Computed values

When RuCl2(CO)3 adsorbed on Ru(0001) precovered with 7.9 CO per nm² (1.02 nm² cell) is calculated with rev-vdW-DF2, the r_max(Ru–Cl), adsorbate-internal bonds is 2.66 Å.